At the DFT (PBEsol) level, a 3-atom Ta cluster on θ-TaN(0001), with a full layer of NH in the places of the next N (lowest form found, including any reaction with the surface) (remark: the same calculation in r2SCAN+rVV10 missed its lab check; it reacts with the surface, and a lower structure may well be missing; an idealized termination) shows an E_b = [n E_adatom/slab − E_cluster/slab − (n − 1) E_slab]/n of 0.41 eV and an E_form per atom (vs. bulk metal) of -0.43 eV. At the DFT (PBEsol) level, the Sn_4 cluster on H-terminated 4H-SiC(0001) (one H per top-layer Si atom) (lowest total energy among the structures sampled, no cluster-surface reaction) (remark: the same calculation in r2SCAN+rVV10 missed its lab check) shows an E_b = [n E_adatom/slab − E_cluster/slab − (n − 1) E_slab]/n of 2.06 eV, a reaction energy for cluster(N) → cluster(N−1) + isolated adatom, all adsorbed of 3.44 eV and a reaction energy for dissociation into adsorbed fragments of 2 and 2 atoms of 4.14 eV. At the DFT (PBEsol) level, Re_4 cluster on the clean AlN(10-10) surface (lowest total energy among the structures sampled, no cluster-surface reaction) (remark: the same calculation in r2SCAN+rVV10 missed its lab check) shows an E_b = [n E_adatom/slab − E_cluster/slab − (n − 1) E_slab]/n of 2.43 eV, a reaction energy for cluster(N) → cluster(N−1) + isolated adatom, all adsorbed of 3.53 eV, an E_form per atom (vs. bulk metal) of 2.96 eV, a cohesive energy per atom of the adsorbed cluster, including its bonding to the surface, vs. free atoms (positive = bound) of 5.83 eV and a reaction energy for dissociation into adsorbed fragments of 2 and 2 atoms of 2.72 eV. At the RPBE level, a 3-atom Zn cluster on bare β-Mo2N(001) (lowest form found, unreacted with the surface) (remark: the same calculation in r2SCAN+rVV10 missed its lab check) shows an E_b = [n E_adatom/slab − E_cluster/slab − (n − 1) E_slab]/n of 0.00 eV, a reaction energy for cluster(N) → cluster(N−1) + isolated adatom, all adsorbed of 0.37 eV, an E_form per atom (vs. bulk metal) of -0.09 eV and a cohesive energy per atom of the adsorbed cluster, including its bonding to the surface, vs. free atoms (positive = bound) of 0.83 eV. At the HSE06+D3(BJ)//r²SCAN+rVV10 level, a 2-atom Ti cluster on monolayer MoS2 (lowest form found, unreacted with the surface) (remark: the same calculation in r2SCAN+rVV10 missed its lab check; the intact adatom is only metastable; rests on an intact structure that is metastable against reacting with the surface) shows an E_b = [n E_adatom/slab − E_cluster/slab − (n − 1) E_slab]/n of 0.44 eV and a reaction energy for cluster(N) → cluster(N−1) + isolated adatom, all adsorbed of 0.87 eV. According to DFT (PBEsol), a 2-atom aluminum cluster supported on β-Si3N4(10-10) bearing 4.5 NH2 and 4.5 NH per square nanometre (lowest total energy among the structures sampled, no cluster-surface reaction) (remark: the same calculation in r2SCAN+rVV10 missed its lab check; may include a change of the surface itself) has an E_b = [n E_adatom/slab − E_cluster/slab − (n − 1) E_slab]/n of 0.52 eV and a reaction energy for cluster(N) → cluster(N−1) + isolated adatom, all adsorbed of 1.05 eV. According to r²SCAN+rVV10, Fe2/Co(0001) (lowest total energy among the structures sampled, no cluster-surface reaction) (remark: this method missed its lab check) has an E_b = [n E_adatom/slab − E_cluster/slab − (n − 1) E_slab]/n of 0.07 eV, a reaction energy for cluster(N) → cluster(N−1) + isolated adatom, all adsorbed of 0.14 eV, an E_form per atom (vs. bulk metal) of 0.73 eV and a cohesive energy per atom of the adsorbed cluster, including its bonding to the surface, vs. free atoms (positive = bound) of 4.16 eV. At the RPBE level, a 4-atom Mn cluster on bare C54-TiSi2(001) (lowest total energy among the structures sampled, no cluster-surface reaction) (remark: the same calculation in r2SCAN+rVV10 missed its lab check; rests on an intact structure that is metastable against reacting with the surface; its magnetic state differs between methods; the thin slab distorts; the surface is metastable, as it has a lower form) shows an E_b = [n E_adatom/slab − E_cluster/slab − (n − 1) E_slab]/n of 0.50 eV, a reaction energy for cluster(N) → cluster(N−1) + isolated adatom, all adsorbed of 0.37 eV, a cohesive energy per atom of the adsorbed cluster, including its bonding to the surface, vs. free atoms (positive = bound) of 2.66 eV and a reaction energy for dissociation into adsorbed fragments of 2 and 2 atoms of 0.49 eV.